DFT results

HISS predicts that tin substituting for zinc together with added hydrogen near the amorphous Al2O3/amorphous InGaZn4O7 interface (6.8 Å from interface 1 on the amorphous InGaZn4O7 side) (remark: one site in one model; not checked against measurements) has an energy released on binding a free H atom, with the defect in charge state +2 both before and after of 1.71 eV, an energy required to remove the H atom to a free atom, with the Fermi level at the VBM of amorphous InGaZn4O7 of 5.28 eV, a H binding energy with EF at midgap of a-InGaZn4O7 (free-atom reference, positive = bound) of 3.58 eV and a binding energy Eb referenced to an isolated H atom, positive for a bound state, for the Fermi level at the conduction band minimum of amorphous InGaZn4O7 of 2.87 eV.